Calculated properties

rhombohedral molybdenum disulfide by PBE+D3(BJ) => m$_e$* 0.61 m_e [measured: MoS2 (P63/mmc): electron mass = 0.85 m_e (approximate, electron-doped surface layer, density of order 1e13 cm-2, ARPES)]
HfZrBr8 in P2 by PBE+D3(BJ) (remark: doubtful) => m$_e$* 5.10 m_e
MgZnGaAl3O8 in R3m by PBEsol => m$_e$* 0.33 m_e
As2Se3 in C2/m by PBE+D3(BJ) => m$_e$* 0.21 m_e [measured: As2Se3 (phase not stated): electron mass = 0.36 m_e]
AlIn$_2$Ga$_3$P$_6$ in Cm, #8 by PBEsol (remark: doubtful) => m$_e$* 0.13 m_e
W$_2$SSe$_3$ in P2$_1$/m, #11, 2D slab, 1 layer by GLLB-SC => m$_e$* 0.40 m_e
InAlO$_3$ in R3c, #161 by PBEsol => m$_e$* 0.28 m_e
ilmenite-type LiNbO3 in R-3 by r2SCAN (remark: doubtful) => m$_e$* 2.61 m_e
Al$_5$InP$_3$As$_3$ in Cm, #8 by r2SCAN (remark: doubtful) => m$_e$* 0.33 m_e
zinc-blende beryllium selenide by GLLB-SC => m$_e$* 0.35 m_e
Mg$_2$Zn$_2$SiGeO$_8$ in Cm, #8 by r2SCAN => m$_e$* 0.36 m_e
CdAlGaSe$_4$ in I$\bar{4}$, #82 by LAK => m$_e$* 0.20 m_e
Cu$_8$O$_2$SeS in F$\bar{4}$3m, #216 by PBEsol => m$_e$* 0.24 m_e
Ge$_4$Bi$_3$SbTe$_{10}$ in Pm, #6 by r2SCAN (remark: doubtful: the gap is so narrow that the bands may be inverted) => m$_e$* 0.08 m_e
MgCdZn$_4$O$_6$ in Cm, #8 by LDA => m$_e$* 0.15 m_e
Al$_5$InGa$_2$Se$_8$, 2D slab by PBE => m$_e$* 0.54 m_e
palladium selenite in P2$_1$/m, #11 by optB88-vdW => m$_e$* 2.08 m_e
W$_2$S$_3$Se in Pmn2$_1$, #31, 2D slab, 1 layer by LDA (remark: doubtful) => m$_e$* 0.41 m_e
Al$_6$SbAs$_4$P in Cm, #8 by PBEsol => m$_e$* 0.16 m_e
Bi$_4$O$_4$TeSe in Cmmm, #65 by SCAN (remark: doubtful: the gap is so narrow that the bands may be inverted) => m$_e$* 0.15 m_e
Ga$_3$AlAsP$_2$Sb in Pmm2, #25 by PBEsol (remark: doubtful) => m$_e$* 0.11 m_e
SrMgO$_4$ in P2$_1$/c, #14 by PBE => m$_e$* 1.19 m_e
ZnF2 in P6222 by GLLB-SC => m$_e$* 0.68 m_e
Ga$_3$BP$_4$ in P$\bar{4}$3m, #215 by r2SCAN => m$_e$* 0.27 m_e